Simulation summary

Task: estimate the DFT-HSE06 result for the (001) LuVO3 surface (space group #62) (7.7 Å film) (remark: doubtful).
Answer: calculated electronic band gap 2.29 eV

Q: What does HISS give for tungsten on the molybdenum site in V2Mo2Al3 (space group #166) (1 in 8)?
A: The electronic DOS in a window of about ±0.4 eV centered on the Fermi energy is 0.396 states/eV per atom.

Task: estimate the DFT-PBEsol result for the (11-20) BaRhAg2In4 surface (space group #166) (6.9 Å film).
Answer: γ_surf 0.76 J m-2

Q: What does SevenNet-0 (machine-learned potential) give for germanium on the indium site (site 2 of 3) in ZnIn3AsSe4 (space group #1) (1 in 12)?
A: The substitution energy is 0.83 eV.

Q: What does DFT-r2SCAN give for V6CoPd (space group Pm-3)?
A: The a-axis lattice constant is 4.707 Å.

Q: What does SG4 give for the (100) Ti3MoGa2 surface (space group #65) (8.5 Å film)?
A: The electronic DOS in a window of about ±0.2 eV centered on the Fermi energy is 1.059 states/eV per atom.

Task: estimate the DFT-r2SCAN result for a 2D sheet of arsenic triselenide.
Answer: a-axis lattice constant 3.774 Å and separation of the outermost nuclei along the surface normal 6.428 Å

Task: estimate the DFT-HSE06 result for Fe3Ni (space group #10).
Answer: M_tot per cell 38.66 Bohr magnetons and largest on-site spin moment 3.094 Bohr magnetons

Q: What does HSE12 give for the (11-20) Mg2SeTe surface (space group #160) (10.9 Å film)?
A: The ionisation energy is 6.45 eV.

Task: estimate the HISS result for the (110) YbHg surface (space group #221) (15.6 Å film).
Answer: work function 3.28 eV

Q: What does DFT-HSE06 give for a neutral mercury-on-sulfur antisite defect (next to 3 Cd and 1 Hg) in Cd7HgS2Se6 (space group #156) (32-atom cell, from the pure elements) (remark: doubtful: it includes the strain energy of another functional's geometry)?
A: The formation energy is 3.54 eV.

Task: estimate the DFT-HSE06 result for a (010)-oriented slab of Nb5Ni (about 13 Å thick ({110} on the underlying cubic axes)).
Answer: work function 4.58 eV

Q: What does MACE-MPA-0 (machine-learned potential) give for MgNi5Te6 (space group #162)?
A: The ΔH_f is -0.22 eV atom⁻¹.

Q: What does r2SCAN+D4+SOC give for Mg2Cd4SSe5 (space group Pm)?
A: The calculated largest energy gap near the Fermi level is 1.516 eV and the calculated ε(lowest unoccupied) − ε(highest occupied) is 1.516 eV.

Task: estimate the DFT-HSE06 result for Te substituting for Pt in 1T-PtS2 (space group P-3m1) (1 in 9) (remark: doubtful).
Answer: calculated largest energy gap near the Fermi level 0.458 eV
Experiment gives undoped PtS2 (P-3m1) a band gap of 0.95 eV (layer-type structure).

Task: estimate the DFT-HSE06 result for Sc2In2AlGa2N7 (space group #8).
Answer: volume per atom 10.8 Å³ per atom